Simulation summary

Task: estimate the DFT (r2SCAN) result for trigonal Sb2AlNAs2 (space group P3m1).
Answer: E_f 0.25 eV/atom